Calculated properties

When HfTaSi2(11-20) surface in R-3m (7.3 Å thick film) is calculated with MACE-MPA-0 (machine-learned potential), the surface energy per unit area is 1.67 J/m2.

We ran DFT-PBEsol on a neutral oxygen vacancy (next to 1 Nb and 2 V) in VNbO4 in P2_1/c (supercell of 36 atoms) and found that its density of states N(E) averaged over approximately E_F ± 0.4 eV is 0.458 states/eV per atom, its electron spin polarization in an energy window around E_F is 49.35 %, its total magnetization of the cell is 13.44 μB and its largest on-site spin moment is 1.357 μB.

We ran DFT-PBE on a neutral scandium-on-indium antisite in Sc2InN3 in P-3m1 (36-site supercell, all Δμ = 0 relative to the elemental phases) and found that its formation energy E_f is -4.30 eV.

When ε-iron monosilicide(001) surface (4.4 Å thick film) is calculated with DFT-r2SCAN (remark: doubtful: it includes the strain energy of another functional's geometry), the surface energy per unit area is 2.67 J/m2.